LAK on r²SCAN geometries run on amorphous InGaZnO4 (a-InGaZnO4), O atom (of a hydroxyl; neighbours In at 2.24 Å (which has 5 O), In at 2.28 Å (6 O), In at 2.40 Å (5 O); H at 0.973 Å; 0.97 Å from the defect) at interstitial H (charge -1; as a hydroxyl; nearest metals Zn at 2.4 Å, Zn at 2.6 Å, In at 2.8 Å, In at 2.8 Å and In at 2.9 Å) (remark: such values missed their lab check; a learned potential made the glass; it may ionize in a larger cell; metals trap two of the electrons, and in HSE06 such forms are almost never as stable as charge +1) finished: C_Q(¹⁷O) = -6.47 MHz, EFG asymmetry parameter η = 0.33
r²SCAN+rVV10 run on individual Re atom on free-standing graphene with a pore-6 defect (six atoms of one ring removed), its 6 edge atoms each decorated with a single F, TS for passing through the sheet finished: distance from the sheet's mid-plane = 1.89 Å, Bader charge on the Re atom = 0.85 e, Re magnetic moment (Hirshfeld) = 4.05 μB, total magnetisation = 5 μB, d_min(Re–C) = 2.02 Å, d_min(Re–F) = 2.10 Å
scalar-relativistic r²SCAN run on single gas-phase pair of neutral Rh and Ag atoms, lowest state identified, spin-unrestricted SCF finished: ⟨S²⟩(R = 2.4 Å) = 2.03
PBE0-D3(BJ)//ωB97X-D3(BJ) run on the gas-phase dissociative electron attachment e⁻ + Ni(OMe) → Ni⁻ + OCH3 (remark: not checked against measurements) finished: minimum energy thermochemically required for the reaction at 0 K = 1.56 eV
HSE06 run on HZO in Pc, Fe atom occupying a Hf lattice site, polar orthorhombic phase, Hf and Zr in alternate (001) planes, charge +2, spin 2, about C1 symmetry, nucleus: O with 1 Fe at 1.83 Å and 2 Zr at 2.14 to 2.22 Å, 1.83 Å from the atom with the most spin (remark: a lower, rearranged state exists; the ground state is unsure) finished: isotropic hyperfine interaction with the oxygen-17 nucleus = -4.85 MHz, ¹⁷O dipolar hyperfine coupling T (A∥ = a_iso + 2T) = 5.18 MHz, ¹⁷O quadrupolar coupling constant C_Q = -7.51 MHz, EFG asymmetry parameter η = 0.28, atomic spin population (Voronoi partitioning) = 0.010 electrons, s-projected spin magnetization within the atom's PAW sphere = 0.002 electrons
rev-vdW-DF2 run on the reaction BHN(CH3)2* → BN(CH3)2* + H* on Mo(111) finished: d_TS(B-H), breaking bond = 1.71 Å, absolute value of the transition-state imaginary frequency, frozen slab = 613 cm-1, q_Bader(ads) at the TS = -0.84 e, change in forward activation energy on including zero-point energy = -0.10 eV
r²SCAN run on Si-site Cl at the symmetric tilt grain boundary with (112) boundary plane and [1-10] tilt axis in C11b MoSi2, 1 solute atom per 0.82 nm² (remark: not checked against measurements) finished: minimum segregation energy over all sites, relative to a substitutional site in bulk MoSi2 (negative if bound) = -1.31 eV
HSE06 on r²SCAN+rVV10 geometries run on Al_Hf–V_O pair at the 180° (110) DW in polar o-phase HfO2 (Pca2_1), with the tetragonal pattern reversed and the polar layers in register, charge +1, defect at (0, 0, 0) and (0.25, -0.25, 0.25) of the non-polar parent's cell, 3-fold O site, one defect per 73 Å² of wall (remark: not checked against measurements; uncorrected for its images' field, which can attract the wall) finished: binding energy of the defect to the domain wall, positive for attraction = 0.848 eV, absolute difference in defect energy between the two domains = 0.002 eV
rev-vdW-DF2//PBE0-D3(BJ) run on gas-phase reaction Al(C2H5)F2 → Al(CH2)F2 + CH3 (remark: not checked against measurements) finished: molar reaction enthalpy at 298 K = 347.0 kJ mol⁻¹
LC-ωPBE-D3(BJ)/SMD//B3LYP-D4 run on HF2⁻-induced splitting of Si(CH3)2(NH2)-NHSiH3 (SiCN model cluster) at its Si–N bond under aqueous conditions, explicit solvation by 3 further H2O, 1 mol dm⁻³ etchant, associative mechanism as an alternative to the lowest route found (remark: this method missed its lab check; ωB97M-V's Si-N barriers are far below those from measured etch rates) finished: ΔG‡ at 25 °C (maximum rise in G from the reactants or any prior minimum) = 83.3 kJ mol⁻¹
HSE06 ΔSCF on r²SCAN geometries run on 2H-molybdenum disulfide, defect pair of a C atom occupying a S lattice site and a C atom occupying a S lattice site, 2H polytype, at the measured lattice, charge -2, atom: C with 1 C at 1.66 Å and 3 Mo at 2.03 Å, part of the defect (remark: such values missed their lab check) finished: C 1s core-level binding energy shift relative to substitutional C on the S site in charge state -2 = 0.68 eV
r²SCAN+rVV10 run on initially bare AlN(10-10), after adsorbing 8.6 H per nm², 0.93 nm² cell (remark: from a provisional projection) finished: mean ICOHP per H–Al bond, added H with 1 Al neighbours = -5.64 eV, average H–Al ICOBI of added H atoms coordinated to 1 Al = 0.83